Calculated properties

Q: What does GGA-PBEsol give for TiWAl4 in Amm2 (+1% uniaxial strain along [001])?
A: The unit-cell parameter a is 3.996 Å, the b lattice parameter is 3.817 Å, the c-axis lattice parameter is 11.97 Å, the density is 6.175 g/cm3, the mean nearest-neighbor separation is 2.676 Å and the shortest Ti–neighbor distance in the first coordination shell is 2.705 Å.